DFT (PBEsol) gives the Mg-Au-Zn compound Mg3Au2Zn (P4/mmm) an E_f of -0.43 eV/atom.
DFT (PBEsol) gives the nickel tin antimonide Ni8Sn2Sb (Immm) an E_f of -0.17 eV/atom.